DFT results

Within PET-OMat-S (machine-learned potential), a neutral vacancy on the Ga sublattice ($\mathrm{V_{Ga}}$) (site 2 of 2) in D022-Ga$_{3}$Ti [I4/mmm] (titanium-rich, 36 atoms/cell) is found to have a defect formation energy of 0.99 eV.
the ferroelectric orthorhombic hafnia(100) surface (film thickness 7.8 Å) was studied in PBEsol (remark: doubtful: a label or description may not fit the structure that was computed), where its ionization energy equals 7.24 eV.
Within r²SCAN+SOC, a C-for-N substitution ($\mathrm{C_{N}}$) in WTiN$_{2}$ [P$\bar{6}$m2] (25% C-doped) is found to have a density of states within about 0.4 eV of the Fermi level of 0.382 states/eV per atom.
the 2H-aluminum phosphide(10$\bar{1}$0) surface (film thickness 13.4 Å) was studied in LAK (remark: doubtful: it includes the strain energy of another functional's geometry), where its surface energy equals 0.98 J/m2.
A Ta-for-Mo substitution ($\mathrm{Ta_{Mo}}$) in MoNbS$_{4}$ [P$\bar{6}$m2] (1/4 substitution) was studied in PBE+D3(BJ), where its substitution energy equals -0.56 eV.
A Te-for-I substitution ($\mathrm{Te_{I}}$) (site 1 of 6) in Cu$_{5}$AgI$_{6}$ [Pm] (8.33% Te-doped) was studied in PBE, where its lattice constant a equals 7.566 Å, its lattice constant b equals 4.340 Å, its lattice constant c equals 10.79 Å, its mean distance from the doped site to its 4 nearest neighbours equals 2.551 Å and its change in volume per atom equals -0.641 %.
Within MACE-MPA-0 (machine-learned potential), S substituting for Sb (next to 3 Ga and 1 In) in CuPt-ordered InGaSb2 [R3m] (1 in 14) is found to have a substitution energy of -0.09 eV.
Ba substituting for Ca in CaMnF4 [I4/mcm] (1 in 4) was studied in revPBE, where its calculated widest gap near the Fermi level equals 2.580 eV and its calculated gap between filled and empty levels equals 2.580 eV.
A P-for-Ge substitution ($\mathrm{P_{Ge}}$) (next to 3 Ge and 1 Sn) in SnGe$_{3}$ [P6$_{3}$mc] (1/24 substitution) was studied in r2SCAN (remark: doubtful), where its net spin moment of the cell equals 0.223 μB and its largest spin moment on one atom equals 0.031 μB.
the Ge$_{2}$STe(010) surface [Cm] (film thickness 6.0 Å) was studied in PBEsol (remark: doubtful: the cells may differ in a second way, such as a distortion that only some of them made, so their differences needn't come from the stated change), where its calculated band gap equals 0.58 eV.
A Pb-for-Tl substitution ($\mathrm{Pb_{Tl}}$) in Tl$_{2}$Au [I4/mcm] (25% Pb-doped) was studied in PBEsol, where its density of states within about 0.4 eV of the Fermi level equals 0.432 states/eV per atom.
the Ga$_{2}$CaP$_{2}$(11$\bar{2}$0) surface [P6$_{3}$/mmc] (film thickness 7.7 Å) was studied in HSEsol, where its calculated smallest direct gap equals 1.038 eV.
MgSn3O4 [I4mm] was studied in rev-vdW-DF2, where its volume equals 17.5 Å³/atom.
Within SevenNet-l3i5 (machine-learned potential), CrNaSe$_{2}$ [R$\bar{3}$m] is found to have an energy of formation of -0.83 eV/atom.
Mn$_{3}$Zn$_{2}$O$_{8}$ [P6$_{3}$mc] was studied in PBEsol, where its energy of formation equals -1.68 eV/atom.
SnK$_{4}$I$_{6}$ [Pbam] was studied in PET-OMat-S+D3(BJ) (machine-learned potential), where its volume equals 40.1 Å³/atom.
A neutral native O interstitial ($\mathrm{O_{i}}$) in chromium(III) oxychloride (CrOCl) [Pmmn] (relative to the pure elements, supercell of 24 atoms) was studied in rev-vdW-DF2, where its defect formation energy equals 0.36 eV.
Within PBE, the NiPdB(100) surface [Pmn2$_{1}$] (film thickness 4.6 Å) is found to have a surface energy of 2.05 J/m2.
Within PBEsol, the (10-10) surface of AuCuSb2 [P-3m1] (3.7 Å film) is found to have a mean distance to the nearest neighbour of 2.623 Å, a distance between the film's outermost nuclei of 1.919 Å and a shortest distance between two atoms of 2.622 Å.
HgSrBaAs$_{2}$ [P3m1] was studied in PBEsol, where its energy of formation equals -0.80 eV/atom.
Al$_{2}$Cu$_{4}$Pt [R3m] was studied in PBE, where its density of states within about 0.4 eV of the Fermi level equals 0.339 states/eV per atom.
Within HSE06@PBE, the (001) surface of HfSiO4 [P21/c] (7.5 Å film) is found to have a calculated band gap of 4.93 eV. Experimentally, bulk HfSiO4 (amorphous) has a band gap of 6.0 eV.
Within r2SCAN, MoCrW$_{2}$O$_{12}$ [Imm2] (remark: doubtful) is found to have a mean electron mass of 2.47 m_e.
Within PBEsol, ScLi$_{3}$ [Pm$\bar{3}$m] is found to have a density of 1.305 g/cm³, a mean distance to the nearest neighbour of 3.093 Å, a lattice constant a of 4.374 Å, a mean distance from Sc to its 12 nearest neighbours of 3.093 Å and a mean distance from Li to its 12 nearest neighbours of 3.093 Å.
A P-for-N substitution ($\mathrm{P_{N}}$) in aluminum nitride (AlN) [F$\bar{4}$3m] (1/27 substitution) was studied in r2SCAN, where its substitution energy equals 4.64 eV.
Within PBEsol, the (11-20) surface of AlBN2 [R3m] (4.3 Å film) (remark: doubtful: it includes the strain energy of another functional's geometry) is found to have a surface energy of 1.81 J/m2.
Within PBE+D4, the (11-20) surface of BaCd2Sb2 [P-3m1] (7.3 Å film) is found to have an electron affinity of 3.29 eV.
The (010) surface of Sc2Pt3Si2 [Pbam] (4.4 Å film) was studied in PBE, where its surface energy equals 1.71 J/m2.
NbTiC$_{2}$ [R$\bar{3}$m] was studied in PBEsol, where its density of states within about 0.2 eV of the Fermi level equals 0.324 states/eV per atom and its mean Fermi velocity equals 6.049 10⁵ m/s.
the SiCO$_{4}$(110) surface [C222$_{1}$] (film thickness 13.5 Å) was studied in r2SCAN, where its calculated smallest direct gap equals 3.656 eV.
Within PBEsol, Bi$_{2}$AlGa [P3m1] (with +2% equibiaxial strain applied parallel to (0001)) is found to have a density of states within about 0.4 eV of the Fermi level of 0.094 states/eV per atom.
Within PBE, ZnHg4S5 [F222] is found to have a volume of 25.5 Å³/atom.